DFT results

At the r2SCAN meta-GGA level, a (013)-oriented orthorhombic VMo2Si6 surface (space group Immm) shows a surface energy of 2.31 J/m^2.
At the r2SCAN+D4 level, tetragonal Ra2P (space group I4/mmm) shows a K0 of 26 GPa.
According to r2SCAN+rVV10, trigonal LaZnAsTe (space group P3m1) has a cell volume per atom of 28.4 Å^3/atom.
At the rev-vdW-DF2 level, rhombohedral TiBr2 (space group R3m) shows a formation energy from the elements of -1.18 eV atom⁻¹. Experiment gives TiBr2 (P-3m1) a formation enthalpy of -405.43 kJ/mol (powder, 298 K).
According to r2SCAN meta-GGA, the (100) surface of Mg2ZrO4 (space group C2/m) has an ionization potential of 6.57 eV.
At the r2SCAN meta-GGA level, rhombohedral MgTi3C2N2 (space group R-3m) shows a shear elastic modulus of 181 GPa and a Young's modulus E of 433 GPa.
At the r2SCAN meta-GGA level, K2Ra2BaO4 (space group Cm) shows a formation energy from the elements of -2.10 eV atom⁻¹.
According to r2SCANh, cubic ZrCuGa (space group F-43m) has a cell volume per atom of 17.6 Å^3/atom.
According to r2SCAN meta-GGA, rhombohedral Ti3CH2 (space group R3m) has a net magnetization of 0.00 μB/atom.
At the r2SCAN meta-GGA level, tetragonal CsPd4Ge2Si (space group P4/mmm) shows a net magnetization of 0.00 μB/atom.
According to HSE06 hybrid DFT, orthorhombic Sc4O3N2 (space group Cmcm) has a calculated bandgap of 2.13 eV.
At the r2SCAN meta-GGA level, monoclinic Sn5Te6 (space group C2/m) shows a K0 of 35 GPa.
At the r2SCAN meta-GGA level, triclinic NaTeOF5 (space group P1) shows a formation energy from the elements of -2.19 eV atom⁻¹.
According to HSE06 hybrid DFT, rhombohedral SrMn15S16 (space group R-3m) has a max. atomic moment of 4.45 μB, a saturation magnetisation μ_0M_s of 0.10 T and an energy by which FM order is favored over the best competing order of -61 meV per magnetic atom.
At the derived from r2SCAN+rVV10, and from the RPA on the lowest face (on RPBE's orbitals, with r2SCAN+rVV10's relaxation) level, tetragonal Ba2Bi (space group I4/mmm) shows a shear modulus–atomic spacing product normalised to the RPA surface energy γ_RPA of 13.4.
At the HSE06 hybrid DFT level, Na3CuNb2Sb2O12 (space group R-3) shows a calculated min. direct gap of 1.34 eV.
According to HSEsol, monoclinic La2Zn2SbAsO2 (space group P2/m) has a cell volume per atom of 20.2 Å^3/atom.
At the r2SCAN+rVV10 level, tetragonal HgCdBe2Te4 (space group I-4) shows a K0 of 51 GPa.
According to r2SCAN meta-GGA, triclinic MnAl30GeO48 (space group P1) has a formation energy from the elements of -3.11 eV atom⁻¹.
At the r2SCAN+rVV10 level, ScZr5ZnSb (space group C2) shows a formation energy from the elements of -0.33 eV atom⁻¹.
At the HSE06 hybrid DFT level, cubic Ca6RuO8 (space group Fm-3m) shows a calculated bandgap of 2.07 eV.
At the r2SCAN+rVV10 level, TiTa2Si6 (space group Cmcm) shows a formation energy from the elements of -0.37 eV atom⁻¹.
According to r2SCAN+rVV10, monoclinic TlSr2Cl5 (space group P21/c) has a K0 of 30 GPa.
At the r2SCAN meta-GGA level, wolframite-type GaTaO4 shows a K0 of 224 GPa.